formula  symmetry  theory  result
Mg$_2$PdAu$_3$Zn$_{10}$  Cm, No. 8  PET-OMat-S (machine-learned potential)  volume per atom 17 Å³ per atom
Bi2 Cs3 K2 Rb1  No. 156  PET-MAD-S 1.6 (machine-learned potential)  single-crystal elastic constant C44 5.80 GPa; Hill-averaged Poisson ratio 0.227; speed of sound (longitudinal, polycrystalline) 2.147 km/s; transverse sound velocity v$_t$ of the polycrystalline aggregate 1.276 km/s; θ$_D$^el 112.1 K